First-principles data

Σ3 (55$\bar{1}$)/(117)[1$\bar{1}$0] asymmetric tilt boundary in a diamond-cubic Si bicrystal by DFT-r2SCAN (remark: from thin grains and few k-points, so it can be tenths of an eV off; may depend on the cell's size) => highest occupied level relative to the bulk valence band maximum 0.21 eV, lowest unoccupied level relative to the bulk CBM -0.24 eV